Computed values

PBEsol on HSE06 geometries gives Zr on Mg's site in MgO (space group Fm-3m) (charge 0, spin 1, about D4h symmetry) (remark: a mean over unlike nuclei or directions) a sum of Mg atomic spin populations of 0.30 electrons, a sum of O atomic spin populations of 0.57 electrons and a sum of Zr atomic spin populations of 1.12 electrons. r2SCAN+rVV10 gives the reaction Y* + pyridine(g) → Y(py)* (py = pyridine) at a top Y atom (originally bonded to 3 O and 3 F) on fluorinated bixbyite Y2O3(111), with 3.1 F per nm² (1.94 nm² cell) (remark: not checked against measurements; a state may be metastable) a ligand uptake energy (negative = exothermic) of -0.73 eV.